Computed values

With r²SCAN, we obtain for the polar Pca2₁ phase of ZrO₂ with 6.25 cat.% La and compensating vacancies on 1.56% of O sites (-3% biaxially strained (001) film, disorder represented by a single Zr₃₀La₂O₆₃ SQS, concerted polarization flip via Pbcm as the oxygens pass between cations from one side of their plane to the other) (remark: the same calculation in r2SCAN+rVV10 missed its lab check; real films switch at far lower fields) an intrinsic coercive field from the path's steepest slope (forward) of 18.5 MV/cm and an intrinsic coercive field from the path's steepest slope (backward) of 19.2 MV/cm.

Calculations on the polar Pca2₁ phase of HfO₂ with 6.25 cat.% Sc and compensating vacancies on 1.56% of O sites (ε = -1% (biaxial), (111) film, Hf₃₀Sc₂O₆₃ SQS supercell, uniform P reversal along the tetragonal-mediated path) with r²SCAN (remark: the same calculation in r2SCAN+rVV10 missed its lab check; real films switch at far lower fields) yield an intrinsic coercive field from the path's steepest slope (forward) of 15.8 MV/cm and an intrinsic coercive field from the path's steepest slope (backward) of 13.5 MV/cm.

Calculations on the polar Pca2₁ phase of HfO₂ with 6.25 cat.% La and compensating vacancies on 1.56% of O sites (+1% biaxially strained (111) film, disorder represented by a single Hf₃₀La₂O₆₃ SQS, concerted polarization flip via Pbcm as the oxygens pass between cations from one side of their plane to the other) with r²SCAN+rVV10 (remark: this method missed its lab check; real films switch at far lower fields) yield an intrinsic coercive field from the path's steepest slope (forward) of 18.8 MV/cm and an intrinsic coercive field from the path's steepest slope (backward) of 17.6 MV/cm.